WCs$_4$S$_5$ (P2$_1$/m) was studied in G0W0 from HSE06, where its minimum direct G0W0 band gap (HSE06 starting point) equals 2.37 eV and its excess of the smallest direct quasiparticle bandgap over the fundamental one in one-shot GW from HSE06 equals 0.06 eV.

ordered Hf$_{0.5}$Zr$_{0.5}$Se (Pmmn) was studied in r2SCAN+rVV10, where its shear modulus μ equals 73 GPa and its Young's modulus of elasticity equals 184 GPa.

Within revTPSS, PtScSi (Pnma) is found to have an average volume per atom of 16.3 A^3/atom.

Within DFT (r2SCAN), Cu$_2$Fe$_4$YCa$_2$Ge$_6$ (I4/mmm) is found to have a shear modulus μ of 46 GPa and a Young's modulus of elasticity of 119 GPa.

Within r2SCAN+U, a (10$\bar{1}$3)-oriented Re$_2$Cr$_2$LiF$_{15}$ surface (P6$_3$22) (remark: may be polar) is found to have a surface energy per unit area of 0.69 J/m2.

Be$_2$CON$_2$ (R$\bar{3}$m) was studied in r2SCAN+rVV10, where its average volume per atom equals 7.9 A^3/atom.

BiOS (Cmce) was studied in r2SCAN+rVV10, where its average volume per atom equals 18.4 A^3/atom.

Within r2SCAN+U, Sn2MoO6 (Cc) is found to have an altermagnetic (AM) stabilisation energy ΔE = min(E$_{non}$-AM) − min(E$_{AM}$) of -4.3 meV per magnetic atom.

Within r2SCAN+U+rVV10, Fe$_6$O$_8$(OH)$_2$·H$_2$O (C2) is found to have an average volume per atom of 9.0 A^3/atom.

Cs$_4$AgCuHF$_9$ (Pmmm) was studied in r2SCAN+U+rVV10, where its average volume per atom equals 19.6 A^3/atom.

Within DFT (r2SCAN), Co$_4$MgY (F$\bar{4}$3m) is found to have a crystallographic density D$_x$ of 6.70 g cm⁻³, an E$_{compound}$ − E$_{competing}$ phases of 24 meV atom⁻¹, an atomization energy per atom of 4.19 eV/atom and a total DOS at the Fermi energy of 1.08 per eV per atom.

Cd3MnFe7GaS16 (C2) was studied in DFT (r2SCAN), where its net spin moment equals 0.00 μB per atom.

Within hybrid DFT (HSE06), T2-Al$_2$MgC$_2$ is found to have a calculated energy gap of 2.49 eV.

VZrSbO$_7$ (P2$_1$) was studied in r2SCAN+rVV10, where its crystallographic density D$_x$ equals 4.37 g cm⁻³, its E$_{compound}$ − E$_{competing}$ phases equals 12 meV atom⁻¹ and its atomization energy per atom equals 5.90 eV/atom.

Fe3RhGe4 (R3) (double counting: fixed, bands: r2scan, kelvin: 600) was studied in r2SCAN+DMFT at 600 K with a fixed double counting, paramagnetic, where its charge gap of the paramagnetic DMFT solution equals 0.0 eV, its maximum persistent local magnetic moment along one axis in the paramagnetic state (DMFT) equals 0.84 μB and its largest DMFT instantaneous local moment m$_{inst}$ along the spin quantisation axis equals 1.89 μB.

NaFeAl4O8 (P2/m) was studied in r2SCAN+U, where its shear modulus μ equals 95 GPa and its Young's modulus of elasticity equals 244 GPa.

AgFeF5 (C2/c) was studied in hybrid DFT (HSE06), where its average altermagnetic splitting ⟨ΔE⟩ from HSE06 equals 0.021 eV.

Within r2SCAN+rVV10, a (001)-oriented PbSr$_2$TeSe$_2$ surface (I4/mmm) is found to have a surface energy per unit area of 0.40 J/m2.

Within DFT (r2SCAN), Ni$_5$Ti$_3$B$_2$ (P4/mbm) is found to have an average volume per atom of 11.0 A^3/atom.

VScGe (I4/mmm) was studied in DFT (r2SCAN), where its shear modulus μ equals 59 GPa and its Young's modulus of elasticity equals 148 GPa.

Experiment gives Cu2CdSnSe4 (I-42m) a density of 5.778 g/cm³ (stannite, 300 K, X-ray). stannite Cu2CdSnSe4 (I-42m) was studied in DFT (r2SCAN), where its crystallographic density D$_x$ equals 5.71 g cm⁻³, its E$_{compound}$ − E$_{competing}$ phases equals 7 meV atom⁻¹, its atomization energy per atom equals 3.23 eV/atom and its total DOS at the Fermi energy equals 0.00 per eV per atom.

Within DFT (r2SCAN), Ga$_2$Rh$_8$Ni$_3$Mg$_3$ (Pm$\bar{3}$m) is found to have an average volume per atom of 13.5 A^3/atom.

Ga$_6$Se (Cmcm) was studied in DFT (r2SCAN), where its calculated energy gap equals 0.68 eV.

Within DFT (r2SCAN), Al$_5$N$_4$ (P3m1) is found to have a calculated energy gap of 0.00 eV.

Mn$_2$ReGeC (Cmcm) was studied in DFT (r2SCAN), where its max. atomic moment equals 3.08 μB, its magnetic polarization J equals 0.00 T, its Fermi-level spin polarization magnitude equals 0.00 % and its energy of the lowest non-ferromagnetic order relative to the ferromagnetic state equals -27.2 meV per magnetic atom.

WRuO$_4$ (Pnc2) was studied in DFT (r2SCAN), where its net spin moment equals 0.00 μB per atom.

Within DFT (r2SCAN), Fe$_4$Zr$_4$Ge$_7$ (I4/mmm) is found to have a shear modulus μ of 86 GPa and a Young's modulus of elasticity of 214 GPa.

a (211)-oriented chalcopyrite ZnGeSb$_2$ surface was studied in DFT (r2SCAN), where its surface energy per unit area equals 0.60 J/m2.

Within DFT (r2SCAN), Mn$_2$CrK$_3$P$_3$ (Cmme) is found to have a compression modulus of 31 GPa.

NiGeRuO$_5$ (I4/mmm) was studied in r2SCAN+U, where its average volume per atom equals 11.7 A^3/atom.

Ag$_3$LuBr$_6$ (P2$_1$/c) was studied in r2SCAN+rVV10, where its crystallographic density D$_x$ equals 6.18 g cm⁻³, its E$_{compound}$ − E$_{competing}$ phases equals 34 meV atom⁻¹ and its atomization energy per atom equals 3.35 eV/atom.

Pt$_3$Co$_2$Fe$_{11}$ (Pm$\bar{3}$m) was studied in DFT (r2SCAN), where its compression modulus equals 195 GPa.